Calculated properties

We ran PBE0-D3(BJ) on gaseous GeF4(OH2) and found that its min. d(Ge-F) (central atom–ligand) is 1.694 Å, its r_max(Ge–F), central atom to ligand is 1.709 Å, its r(Ge-O) between the central atom and the ligand is 2.259 Å, its intrinsic atomic orbital (IAO) charge of the central Ge atom is 1.98 e and its central-atom Ge charge from Bader charge analysis is 2.73 e.